Simulation summary

* diamond cubic silicon in No. 227, interstitial Si, charge -1, spin 1/2, about C2v symmetry, nucleus: Si with 4 Si at 2.35 to 2.37 Å, 5.25 Å from the atom with the most spin, mean of 4 alike: PBEsol on HSE06 geometries (remark: probably depends on the cell's size; sensitive to the k-mesh) net spin on the atom (in its Voronoi cell) 0.015 electrons
* monoclinic HfO2 in P21/c, Sc on Hf's site, charge 0, spin 1/2, about C1 symmetry, nucleus: Hf with 7 O at 2.04 to 2.23 Å, 2.23 Å from the atom with the most spin: PBEsol on HSE06 geometries (remark: a lower, rearranged state exists) net spin on the atom (in its Voronoi cell) -0.009 electrons
* 4H-silicon carbide in No. 186, F interstitial next to F on the C site, 4H polytype, charge +1, spin 1/2, on the quasi-cubic site of C, about C1 symmetry, nucleus: Si with 1 F at 1.82 Å and 3 C at 1.83 to 1.86 Å, with the most spin: DD-PBE0 on HSE06 geometries (remark: probably depends on the cell's size) net spin on the atom (in its Voronoi cell) 0.124 electrons
* quartz (silica) in No. 154, interstitial O next to the H interstitial, charge 0, spin 1/2, about C1 symmetry, nucleus: Si with 4 O at 1.60 to 1.61 Å, 2.9 Å from the atom with the most spin: HSE06 hybrid DFT net spin on the atom (in its Voronoi cell) -0.001 electrons, net p spin on the atom (in its PAW sphere) -0.001 electrons
* beta-silicon nitride, Au interstitial, charge -2, spin 1/2, about Cs symmetry, nucleus: Si with 5 N at 1.73 to 2.05 Å, 3.58 Å from the atom with the most spin: DD-PBE0 on HSE06 geometries (remark: this charge is never the stable one) net spin on the atom (in its Voronoi cell) 0.012 electrons
* zinc-blende SiGe in No. 216, Ge-site vacancy, an ordered alloy, charge -2, spin 1, about D2d symmetry, nucleus: Si with 3 Ge at 2.43 to 2.50 Å, with the most spin, mean of 4 alike: r2SCAN on HSE06 geometries (remark: a lower, rearranged state exists; the state is in doubt) net spin on the atom (in its Voronoi cell) 0.224 electrons
* anatase titanium dioxide, Fe on the Ti site, charge +2, spin 2, about Cs symmetry, nucleus: Ti with 6 O at 1.89 to 2.03 Å, 3.02 Å from the atom with the most spin: PBEsol on HSE06 geometries (remark: a lower, rearranged state exists) net spin on the atom (in its Voronoi cell) 0.010 electrons